Simulation summary

According to DFT (r2SCAN), Pb on Al's site in α-Al2O3 (R-3c) (charge +1) has an on-site spring constant k_min of lead in the most compliant direction of 25.3 eV/Å², a middle eigenvalue of the on-site force-constant matrix of Pb of 37.2 eV/Å² and an on-site IFC of Pb (stiffest axis) of 37.2 eV/Å².